InAlP2 in Pm, Pb substituting for In (site 3 of 3), 1 in 6; r²SCAN+rVV10; ΔE_sub 1.74 eV
Hf₄GeC₂P in P6̄m2, No. 187; PET-OMat-S (machine-learned potential); ΔHf -1.01 eV/atom
WPt₅Cu₄ in P4/mmm, No. 123, (101) slab, 10.9 Å thin film; r²SCAN+SOC; D(E) averaged from about 0.2 eV below to about 0.2 eV above EF 0.707 states/eV per atom
CdHgTe₂ in P2₁/c, No. 14, neutral tellurium-site vacancy (site 2 of 2), vs. pure elements, 32 atoms/cell; DFT-LDA (remark: doubtful: it includes the strain energy of another functional's geometry); formation enthalpy 1.51 eV
Ta₃WMo in C2/m, No. 12, (001) slab, 11.1 Å thin film; GGA-PBEsol; γ_surf 3.58 J/m^2
NbMo3Se4Te4 in P3m1, Fe substituting for Mo (next to 6 Te), 8.33% Fe; rVV10; lattice parameter a 3.511 Å; c-axis length 27.13 Å; mean dopant-site bond length (CN = 6) 2.668 Å; relative change in mean atomic volume -0.382 %
MgZn₂Se₂Te in P2₁, No. 4; HSE06@PBE; calculated largest gap near EF 1.927 eV; calculated occupied-unoccupied gap 1.927 eV
TeSe2, sheet; GGA-PBEsol; lattice parameter a 3.894 Å; cell parameter along the b axis 5.140 Å; thickness t measured between outermost atomic centres 1.803 Å
2H-NbSe2 in P63/mmc, S substituting for Se, 1 in 16; DFT-LDA (remark: doubtful: it includes the strain energy of another functional's geometry); ΔE_sub -0.54 eV
Ta₂Pt in I4/mmm, No. 139, (110) slab, 9.9 Å thin film; r2SCAN meta-GGA; average nearest-neighbor distance 2.783 Å; separation of the film's two opposite outermost atomic planes 7.992 Å; shortest interatomic distance 2.764 Å
BaSrCa2Sb2O in Imm2; r2SCAN meta-GGA; bulk elastic modulus 38 GPa
Nb₂W₂S₇Te in P3m1, No. 156; r²SCAN+D3(BJ); lattice parameter a 3.277 Å; c-axis length 25.10 Å
Cu₂NiAsS₄ in I4̄2m, No. 121; optB88-vdW; D(E) averaged from about 0.4 eV below to about 0.4 eV above EF 0.563 states/eV per atom
Hf₂Si in I4/mcm, No. 140, lithium substituting for hafnium, on 1 of 16 sublattice sites; r2SCAN meta-GGA; D(E) averaged from about 0.4 eV below to about 0.4 eV above EF 0.553 states/eV per atom
Be₂CdSe₃ in Cc, No. 9; SCAN; calculated electronic band gap 2.83 eV
YGaF6 in Fm-3m; r²SCAN+D3(BJ)-ATM; ΔHf -3.67 eV/atom
PdRhSe₃ in R3̄, No. 148, neutral helium at an interstitial site, vs. pure elements, 30 atoms/cell; r2SCAN meta-GGA; formation enthalpy 0.90 eV
YRuGa in P6̄m2, No. 187, neutral ruthenium-site vacancy, 36 atoms/cell; GGA-PBEsol; D(E) averaged from about 0.4 eV below to about 0.4 eV above EF 0.735 states/eV per atom
Ti₂TaSb in P4₂/mmc, No. 131, neutral tantalum-on-antimony antisite defect, vs. pure elements, 32 atoms/cell; HSE06 hybrid DFT (remark: doubtful: it includes the strain energy of another functional's geometry); formation enthalpy 0.66 eV
Pb3Sn3S2Se4 in P-3m1, (10-10) surface, 10.9 Å film; r2SCAN meta-GGA; EA 4.03 eV
Fe3Co3Pt in I4mm; r2SCAN meta-GGA; volume 12.1 Å³ per atom
CsFeF4 in Pbcm, Ba substituting for Cs, 1 in 4; r2SCAN meta-GGA (remark: not the ground state); total spin moment per cell 19 Bohr magnetons; highest spin magnetic moment among all atomic sites 4.193 Bohr magnetons
AuGeTe₄, thin (100)-oriented layer, ca. 10 Å thick, in the ordered crystal's own setting, outermost Te sites occupied by S; GGA-PBEsol; calculated electronic band gap 0.00 eV
rhombohedral YOCl; r²SCAN+D3(BJ); lattice parameter a 3.784 Å; c-axis length 27.92 Å [experiment: a = 3.776, c = 27.95 Å (trigonal, YOF type, single crystal)]